DFT results

HSE06 hybrid DFT gives AsCsSZr in R3m, #160 a computed band gap of 0.81 eV. DFT (PBE) predicts that Nb2O11Tm4 in P1, #1 has a density of 8.28 g/cm³ and an energy above competing phases of 52 meV/atom. r2SCAN meta-GGA gives B3N8P3 in Pm, #6 a computed band gap of 2.91 eV. PET-OMat, by classical dynamics at 300 K gives GaPt2SiU in P4/nmm, #129 (temperature: 1200) a linear thermal expansion at 300 K in dynamics under a universal potential of 15.1 10⁻⁶/K.